Ti₅O₈ (Cmcm, #63) was studied in r2SCAN+U, where its E_form equals -3.19 eV atom⁻¹.
Within r2SCAN+rVV10, Sc₂BiSe₅ (C2/m, #12) is found to have a ρ of 5.51 g/cm³, an energy above the convex hull of competing phases of 77 meV atom⁻¹ and a cohesive energy per atom of 4.36 eV atom⁻¹.
Within r²SCAN, V₄Nb₂O₉ (P3̄c1, #165) is found to have a B0 of 185 GPa.
Within r2SCAN+U, MnLiF₄ (P2₁/c, #14) (remark: the magnetic order is undecided) is found to have a highest magnetic moment on any atom of 3.28 Bohr magnetons, a saturation magnetization of 0.71 T and an E(lowest non-FM order) − E(FM) of 0.0 meV per magnetic atom.
Within r2SCAN+rVV10, TiAlNS₂ (C2/m, #12) is found to have a cell volume per atom of 16.8 Å³ per atom.
Within r²SCAN, TiSr₂SiO₆ (P2₁2₁2₁, #19) is found to have an E_form of -3.30 eV atom⁻¹.
Within r²SCAN, CoFeMn₂ (P4mm, #99) is found to have a cell volume per atom of 12.4 Å³ per atom.
Within r2SCAN with independent particles and HSE06's gap, at 265 nm, G-La2Si2O7 (P21/c) (gap: HSE06, wavelength: 265, thickness: 500) is found to have a sub-direct-gap refractive index n(265 nm) of 1.85 and a birefringence at 265 nm (if below the direct band gap) of 0.005.
Within r2SCAN+rVV10, Ga₂SiTe₅ (P2₁, #4) is found to have a cell volume per atom of 31.4 Å³ per atom.
Be₈MgP₆ (P2/m, #10) was studied in r²SCAN, where its magnetic moment equals 0.00 μ_B/atom.
FePtInO5 (Cc) was studied in r2SCAN+U, where its E_form equals -1.33 eV atom⁻¹.
Within HSE06, RuAg₄O₅ (P1̄, #2) is found to have a calculated bandgap of 1.21 eV.